compound, system, method, remark, intrinsic-atomic-orbital (IAO) charge of Ga (ground state) [e]
Al0.25Ga0.75N coherently grown on (0001)-oriented GaN, Ga atom (bonded to 3 N at 1.98 to 2.10 Å and 1 Ga at 2.67 Å; 1.8 Å from the defect's centre; 1.7 Å into the Al0.25Ga0.75N from the interface at the Ga face (0001) of GaN) at an N vacancy (charge -1; 1.0 Å into the Al0.25Ga0.75N from the interface at the Ga face (0001) of GaN) in a stack, HSE06 hybrid DFT, one small model of the interface; the alloy is an ordered stand-in, 0.54
amorphous HfO2 film on amorphous InGaZnO4, Ga atom (bonded to 3 O at 1.83 to 1.94 Å and 1 In at 2.64 Å; 2.3 Å from the defect's centre; 6.8 Å into the amorphous InGaZnO4 from the other interface) at an O vacancy with added 2 H (charge +2; 5.1 Å into the amorphous InGaZnO4 from the interface) in a stack, HSE06 hybrid DFT, one small model of the interface; includes a wider rearrangement of the stack; the passivant doesn't stay bonded at the defect, 0.67
Al2O3 on cation-terminated In0.5Ga0.5As(001), Ga atom (bonded to 1 O at 1.83 Å and 2 As at 2.45 to 2.47 Å; 3.2 Å from the defect's centre; 0.6 Å into the In0.5Ga0.5As from the interface) at an O vacancy (charge 0; 0.8 Å into the amorphous Al2O3 from the interface) in a stack, HSE06 hybrid DFT, one small model of the interface; the alloy is an ordered stand-in; atoms move off their sites, 0.59
amorphous HfO2 film on amorphous In3GaZn2O8, Ga atom (bonded to 4 O at 1.80 to 1.94 Å; 3.7 Å from the defect's centre; 1.1 Å into the amorphous In3GaZn2O8 from the interface) at an O vacancy with added 2 H (charge +4; 0.3 Å into the amorphous In3GaZn2O8 from the interface) in a stack, HSE06 hybrid DFT, one small model of the interface; includes a wider rearrangement of the stack; the passivant doesn't stay bonded at the defect, 1.01